First-principles data

P4Sb2Zn3 (P2) was studied in r²SCAN+rVV10, where its calculated density equals 4.50 g/cm^3, its energy above the convex hull of competing phases equals 48 meV/atom and its E_coh per atom equals 2.94 eV/atom.